First-principles data

Formula & Space group & Case & Method & Result & observed \\
\hline
ordered InP$_{0.6}$As$_{0.4}$ & R3m & - & DFT (PBEsol) & lowest q = 0 optical phonon frequency ν$_{opt}$ (minus sign if imaginary) 32.72 1/cm; lattice thermal conductivity (κ$_{xx}$ + κ$_{yy}$ + κ$_{zz}$)/3 at room temperature 25.21 W/(m K); lattice contribution to the thermal conductivity normal to the c axis at room temperature 25.79 W/(m K); average lattice thermal conductivity of the isotopically pure crystal at room temperature 25.29 W/(m K) & - \\
BaSr$_2$Sb$_2$ & P-3m1 & - & DFT (PBEsol) & θ$_D$^el 173.7 K & - \\
Ga3P2N & P3m1 & - & DFT (PBEsol) & V/N 17.1 Å^3/atom & - \\
NiPt$_5$Fe$_2$ & I4/mmm & - & MACE-MPA-0 (machine-learned potential) & lowest q = 0 optical phonon frequency ν$_{opt}$ (minus sign if imaginary) 64.74 1/cm & - \\
NbB$_4$ & P6$_3$/mmc & - & PET-OMAD-S (machine-learned potential) & Hill-averaged shear modulus G$_H$ 145.7 GPa; E$_{VRH}$ 361.1 GPa; elastic modulus C$_{11}$ 379.9 GPa; elastic modulus C$_{12}$ 129.7 GPa; elastic modulus C$_{13}$ 94.91 GPa; elastic modulus C$_{33}$ 746.1 GPa & - \\
BaIrPdO$_6$ & P312 & - & MS1 & maximum local spin moment 1.396 μB & - \\
brookite (titanium dioxide) & - & sheared by +2.25% between the [100] and [001] axes & DFT (PBEsol) & computed energy gap 2.35 eV & unstrained TiO2 (brookite, Pbca): band gap = 3.0 eV \\
Bi4S4ICl3 & P3m1 & - & SOGGA & effective mass of electrons 0.46 mₑ & - \\